Calculated properties

[r2SCAN+rVV10] Mg4In3Bi2 in P-1: absorptive part of the interband relative permittivity at 3 eV = 11, absorptive part of the interband relative permittivity at 5 eV = 2.6
[r2SCAN] HfCoZnAl in F-43m: N_5d(EF) of Hf in states/(eV·Hf atom) = 0.15, N_3d(EF) of Co in states/(eV·Co atom) = 0.38, N_3d(EF) of Zn in states/(eV·Zn atom) = 0.007, N_3p(EF) of Al in states/(eV·Al atom) = 0.077
[r2SCAN] CsH in Pm-3m: r2SCAN gap without SOC = 3.17 eV [lab value: CsH (Fm-3m): band gap = 4.4 eV (at zero pressure)]
[r2SCAN+rVV10] Sr2HgNpS5 in Cmc21: closest Hg–S contact distance = 2.42 Å, closest Np–S contact distance = 2.64 Å, closest Sr–S contact distance = 3.00 Å
[r2SCAN] Ti5Sn2P2 in Cmce: tin electric field gradient (Vzz) = 18.4 ×10²¹ V/m², electric field gradient asymmetry η at the tin nucleus = 0.90, phosphorus electric field gradient (Vzz) = 2.31 ×10²¹ V/m², electric field gradient asymmetry η at the phosphorus nucleus = 0.90
[r2SCAN+rVV10] RbPbIrBr6 in P-31c: rubidium electric field gradient (Vzz) = -0.93 ×10²¹ V/m², electric field gradient asymmetry η at the rubidium nucleus = 0.00, magnitude of CQ(Rb) = 3.01 MHz, maximum rubidium nuclear quadrupole resonance (NQR) frequency = 1.51 MHz, lead electric field gradient (Vzz) = 14.6 ×10²¹ V/m², electric field gradient asymmetry η at the lead nucleus = 0.00
[r2SCAN] Y3Al2 in I4/mcm: Y 4d electron count per atom (filled states) = 2.0, band center ε_4d − EF of occupied Y states = -1.32 eV, Al 3p electron count per atom (filled states) = 2.5, band center ε_3p − EF of occupied Al states = -1.36 eV
[r2SCAN] Cr2FeIrN in Pmm2: magnetic moment = 0.0 μB per atom
[r2SCAN+U+rVV10] CaMnCl6 in C2: hole effective mass along a direction 8° from [101] = 1.5 m_0, hole effective mass along a direction 4° from [10−1] = 13 m_0, mh* along b = 23 m_0
[r2SCAN] La4Rh2In5 in P2/m: mean atoms-in-molecules (AIM) basin volume for La = 23.6 Å3, mean atoms-in-molecules (AIM) basin volume for Rh = 24.0 Å3, mean atoms-in-molecules (AIM) basin volume for In = 31.4 Å3
[r2SCAN] PdAu6Al in Amm2: absorptive part of the interband relative permittivity at 3 eV = 9.0, absorptive part of the interband relative permittivity at 5 eV = 5.1
[r2SCAN+rVV10] C7H10F6O4 in C2/c: density of states effective mass for electrons = 1.7 m_0, effective density of states at the conduction band edge at room temperature = 5.8e+19 cm^-3, energy difference between the first and second conduction bands = 0.58 eV, hole effective mass mp* = 8.7 m_0, mdh* = 10 m_0, hole effective density of states (Nv) at room temperature = 8.5e+20 cm^-3
[r2SCAN+U] Cs2TlUI8 in P-1: E_hull = 91 meV per atom, calculated density = 4.55 g/cm³
[HSE06] BiScTe3 in R3m: theoretical electronic band gap = 1.3 eV
[r2SCAN] Sr2Au6Ga3 in R-3c: mean atoms-in-molecules (AIM) basin volume for Sr = 18.2 Å3, mean atoms-in-molecules (AIM) basin volume for Au = 24.5 Å3, mean atoms-in-molecules (AIM) basin volume for Ga = 14.6 Å3
[r2SCAN] Sc3Hf2NbN6 in C2/m: N 2p electron count per atom (filled states) = 4.2, band center ε_2p − EF of occupied N states = -4.95 eV